Formula; Symmetry; Case; Method; Remark; Result
MoSe2/WSe2/WSe2 trilayer with AbA CaC AbA stacking (bottom to top); -; sites labeled bottom to top, uppercase for anions and lowercase for cations, strained to the same lattice parameter; rev-vdW-DF2; not checked against measurements; "lattice constant 3.297 Å; interlayer binding energy (per interface) 22.43 meV/Å²; electrostatic potential step (vacuum above minus below) 41.9 mV; out-of-plane 2D polarization (positive upward) 0.371 pC/m"
vacant O site in low-density amorphous InGaZnO4 (mass density 5.24 g/cm³); -; averaged over O sites coordinated by 3 Ga; r²SCAN; "a learned potential made the glass; not checked against measurements"; energy relative to the average O site (charge +2) 0.71 eV
isolated N⁰–Ta⁰ atom pair; -; head-on approach along the lowest potential curve found, at the stated c.m. energy; scalar-relativistic MP2; "not checked against measurements; lacks spin-orbit coupling, which matters here"; "distance of closest approach (at 1 eV) 1.292 Å; distance of closest approach (at 3 eV) 1.261 Å; distance of closest approach (at 10 eV) 1.179 Å; distance of closest approach (at 30 eV) 1.041 Å; distance of closest approach (at 100 eV) 0.846 Å"
diamond cubic Si; No. 227; substitutional molybdenum dopant (Mo(Si)), spin state with total moment 2 μB for defect charge 0 and 1 μB for defect charge -1; DD-r2SCAN; such values missed their lab check; "vertical photoionization energy (electron release from charge -1) 0.10 eV; vertical emission energy if radiative (hole capture at charge -1) 1.05 eV"
decomposition of adsorbed SiHN(CH3)2 to adsorbed N(CH3)2 and adsorbed SiH on the Mo(110) surface; -; -; harmonic transition-state theory on rev-vdW-DF2; this method missed its lab check on barriers; "log10 of the forward rate constant in s⁻¹ (200 °C) 7.7; log10 of the forward rate constant in s⁻¹ (300 °C) 8.4; log10 of the forward rate constant in s⁻¹ (400 °C) 8.9; log10 of the backward rate constant in s⁻¹ (300 °C, per site at unit coverages) 5.9"
α-cristobalite SiO2(101) with 4.9 single silanols per nm²; -; "C atom (in C7H12HfN; bonded to 3 H and N; C-N 1.45 Å) of the adsorbed product of the step O-Hf(C5H5)(NMe2)2* + H2 → O-HfH(C5H5)(NMe2)* + HNMe2 (earlier: HfCp(NMe2)3 binds at O-H and loses NMe2 as HNMe2), coverage 0.61 per nm²"; PBEsol ΔSCF on r2SCAN+rVV10 geometries; "its lab check passed, but had no case like this; the product may have lower forms"; core-level C 1s binding energy (from the vacuum level of the adsorbate-free surface, calibrated to one measured line) 290.96 eV
slab model of the antipolar orthorhombic Pbca HfO2 (001) surface (free-standing, 6 cation layers); -; indices in the a, b, c = 10.0, 5.2, 5.0 Å setting, adsorbate-free; r2SCAN+rVV10; not checked against measurements; "mean cation Bader charge in cation layer 1 (counted from the surface, mean of both faces) 2.59 e; mean cation Bader charge in cation layer 2 (counted from the surface, mean of both faces) 2.64 e; mean cation Bader charge in cation layer 3 (counted from the surface, mean of both faces) 2.66 e"
decomposition of surface-bound Al(CH3)F to surface-bound Al(CH3) and fluorine adatom on Ru(0001); -; -; rev-vdW-DF2; this method missed its lab check; activation barrier from the adsorbed reactant 1.05 eV